DFT results

Crystal; Space group; System; Theory; Remark; Result; lab value
FeCoPtNi; Pmmm; -; PBE; -; "density of electronic states g(E) within roughly 0.2 eV on either side of the Fermi level 0.697 states/eV per atom; spin polarisation near the Fermi level -49.63 %; maximum spin magnetic moment on a single atom 2.906 Bohr magnetons"; -
33R-SiC; R3m; +1.6% uniaxial strain along [0001]; PET-OMAD-S+D3(BJ) (machine-learned potential); -; "energy difference ΔE with respect to the unstrained lattice 4.238 meV/atom; uniaxial stress (+ tensile, − compressive) 8.190 GPa"; -
ordered Ga₀.₈Al₀.₂P; I4̄, No. 82; -; PET-MAD-S 1.6 (machine-learned potential); -; E_f -0.56 eV/atom; -
ordered InP₀.₅As₀.₅; Cm, No. 8; -; HSE06; -; calculated minimum direct band gap 0.848 eV; -
Mg₂TiB₆; Cmmm, No. 65; -; revTPSS; -; density of electronic states g(E) within roughly 0.2 eV on either side of the Fermi level 0.213 states/eV per atom; -
MoMn5Ir2; Amm2; -; MACE-MPA-0 (machine-learned potential); -; mean atomic volume 12.7 Å³ per atom; -
NiWO4; P2/c; -3.6% uniaxial strain along [001], other dimensions held; PET-OMat-S (machine-learned potential); -; "energy difference ΔE with respect to the unstrained lattice 13.93 meV/atom; uniaxial stress (+ tensile, − compressive) -11.37 GPa"; -
ordered WSe₁.₂₅Te₀.₇₅; Cm, No. 8; -; PET-OMAD-S+D3(BJ) (machine-learned potential); -; frequency of the lowest Γ-point optical mode (negative values denote imaginary frequencies) 29.42 1/cm; -
trichromium silicide; Fm3̄m, No. 225; +3% biaxial strain in the (110) plane; MS2; doubtful; "density of electronic states g(E) within roughly 0.2 eV on either side of the Fermi level 0.431 states/eV per atom; mean carrier speed at the Fermi energy 3.046 10⁵ m/s; spin polarisation near the Fermi level -97.12 %; maximum spin magnetic moment on a single atom 1.730 Bohr magnetons; energy difference ΔE with respect to the unstrained lattice 25.21 meV/atom; direction-averaged in-plane stress σ_ip (positive for tension) 10.99 GPa"; -
HgIn2Te4; Fmm2; -; r2SCAN; -; calculated E_g 0.87 eV; HgIn2Te4 (phase not stated): band gap 0.86 eV (298 K, defect chalcopyrite structure uncertain)
CaSnO₂; -; nanosheet; HSE06@PBE; -; ionization energy 4.47 eV; -
chalcopyrite zinc tin antimonide; -; at 2 GPa; optB88-vdW; without LO-TO splitting; ω_max(Γ) 215 1/cm; -
LaThRu₆B₄; P6/mmm, No. 191; -3% biaxial strain in the (10-10) plane; LDA (VWN); -; density of electronic states g(E) within roughly 0.4 eV on either side of the Fermi level 0.709 states/eV per atom; -
ZnSnPAs; I2₁2₁2₁, No. 24; +1.5% uniaxial strain along [001], other dimensions held; SevenNet-l3i5 (machine-learned potential); -; "energy difference ΔE with respect to the unstrained lattice 1.423 meV/atom; uniaxial stress (+ tensile, − compressive) 1.228 GPa"; -
Na₂In₂S₃; C2/m, No. 12; -0.8% biaxial strain in the (010) plane; PBE0@PBE; -; calculated minimum direct band gap 2.780 eV; -
TiVS₄; -; nanosheet, on the lattice of HfVS4; PBE; -; "density of electronic states g(E) within roughly 0.2 eV on either side of the Fermi level 0.495 states/eV per atom; spin polarisation near the Fermi level 87.56 %; maximum spin magnetic moment on a single atom 0.936 Bohr magnetons"; -